DFT results

formula; symmetry; case; functional; remark; result
tin gallium selenide (SnGa4Se7); Pc; -1% uniaxial strain along [001]; r²SCAN; doubtful; direction-averaged hole mass m_h (harmonic mean) 1.774 m_0
Pb3ZrTi2O9; Cmmm; at 7.5 GPa; r²SCAN; -; "maximum first-shell Pb–neighbour separation r_max 2.960 Å; change in cell volume -3.937 %"
calcium lanthanum tin oxide (CaLa2SnO6); P21/c; -; MACE-MPA-0 (machine-learned potential); -; bulk modulus B_0 124 GPa
tantalum tungsten molybdenum sulfide (TaWMo2S8); Imm2; +2.4% biaxial strain in the (010) plane; r²SCAN+D3(BJ); -; "maximum first-shell Ta–neighbour separation r_max 2.470 Å; strain component in the direction normal to (010) -0.690 %"